Computed values

## PbGe7 in No. 156, neutral Vac_Pb, supercell of 32 atoms, under germanium-rich conditions
SevenNet-0 (machine-learned potential) results
ΔE_f: 0.61 eV

## HfZrO4 (HZO) in No. 115, neutral Vac_O (next to 2 Zr), relative to the pure elements, supercell of 24 atoms
LDA results
remark: doubtful: it includes the strain energy of another functional's geometry
ΔE_f: 6.75 eV

## tetragonal BaTiO3 in P4mm, neutral Ti interstitial, under -1% of biaxial strain in the (001) plane, 40-atom cell, from the pure elements
PET-OMat-S (machine-learned potential) results
ΔE_f: 3.67 eV

## GeSi7 in No. 6, neutral Vac_Ge (site 2 of 2), supercell of 32 atoms, under germanium-rich conditions
rev-vdW-DF2 results
remark: doubtful: it includes the strain energy of another functional's geometry
ΔE_f: 3.17 eV

## SiGe3O8 in C2, neutral O vacancy (site 4 of 4), 24-atom cell, from the pure elements
SevenNet-l3i5 (machine-learned potential) results
ΔE_f: 3.99 eV

## GeSb2Te4 (GST124) in No. 166, neutral Te_Sb, relative to the pure elements, supercell of 28 atoms
r²SCAN results
ΔE_f: -0.08 eV

## defect chalcopyrite cadmium indium selenide in No. 82, neutral In_Cd, relative to the pure elements, supercell of 35 atoms
rVV10 results
remark: doubtful: it includes the strain energy of another functional's geometry
ΔE_f: 0.63 eV

## TiZrN in No. 31, neutral Vac_N, relative to the pure elements, supercell of 24 atoms
PET-OMat-S (machine-learned potential) results
ΔE_f: 4.09 eV

## SnGeSi4 in P-1, neutral Ge vacancy, 36-atom cell, from the pure elements
r²SCAN results
remark: doubtful: it includes the strain energy of another functional's geometry
ΔE_f: 3.12 eV

## NiCo3Si8 in No. 65, neutral Co_i, relative to the pure elements, supercell of 24 atoms
PBEsol results
ΔE_f: -0.17 eV

## NbTaK2O6 in No. 123, neutral Vac_O (next to 2 Nb), relative to the pure elements, supercell of 30 atoms
PBE results
remark: doubtful: it includes the strain energy of another functional's geometry
ΔE_f: 5.35 eV

## SnSi3Ge4 in No. 160, neutral Vac_Ge (site 4 of 4), relative to the pure elements, supercell of 32 atoms
LDA results
remark: doubtful: it includes the strain energy of another functional's geometry
ΔE_f: 1.95 eV

## Na2Te (sodium telluride) in No. 225, neutral Na_i, supercell of 24 atoms, under tellurium-rich conditions
PBEsol results
ΔE_f: 2.16 eV

## CdZn2Hg3S3Se3 in No. 157, neutral Vac_S (next to 1 Cd and 3 Hg), relative to the pure elements, supercell of 36 atoms
PBEsol results
ΔE_f: 1.67 eV

## HfZr2TiO8 in Cmm2, neutral O vacancy (site 2 of 4), 24-atom cell, from the pure elements
MACE-MPA-0 (machine-learned potential) results
ΔE_f: 5.55 eV

## BiSb3SeTe5, neutral Te vacancy (site 2 of 5) in a sheet, 20-atom cell, from the pure elements
LDA results
remark: doubtful: it includes the strain energy of another functional's geometry
ΔE_f: 1.33 eV

## B1 hafnium nitride, neutral Vac_Hf, supercell of 32 atoms, under nitrogen-rich conditions
r²SCAN results
remark: doubtful: it includes the strain energy of another functional's geometry
ΔE_f: -2.35 eV

## Zn2CdTe3 in No. 156, neutral Vac_Te (next to 4 Zn), relative to the pure elements, supercell of 24 atoms
vdW-DF-C09 results
remark: doubtful: it includes the strain energy of another functional's geometry
ΔE_f: 3.72 eV

## AlSb (aluminum antimonide) in No. 156, neutral Al_Sb, Al-rich chemical potentials, 36 atoms per supercell, biaxial ε_∥ = +0.8% in (0001)
LDA results
remark: doubtful: it includes the strain energy of another functional's geometry
ΔE_f: 2.19 eV

## HfSnSiGeO8 in I-4m2, neutral H interstitial, 24-atom cell, from the pure elements
LDA results
remark: doubtful: it includes the strain energy of another functional's geometry
ΔE_f: 0.86 eV

## Cu2Na2TeO6 in No. 12, neutral H_i, relative to the pure elements, supercell of 33 atoms
PBEsol results
ΔE_f: -0.34 eV

## Al7As4Sb3 in No. 160, neutral As_i, relative to the pure elements, supercell of 42 atoms
PBEsol results
ΔE_f: 2.40 eV

## Sb2SSeI2 in No. 11, neutral Vac_Se, relative to the pure elements, supercell of 24 atoms
PET-MAD-S 1.6+D3(BJ) (machine-learned potential) results
ΔE_f: 1.51 eV

## TiSi (titanium monosilicide) in No. 65, neutral Si_Ti, supercell of 32 atoms, under silicon-rich conditions
LDA results
remark: doubtful: it includes the strain energy of another functional's geometry
ΔE_f: 0.23 eV